Q: What does LDA give for Mg2SnGeO6 in R3?
A: The calculated band gap is 3.36 eV.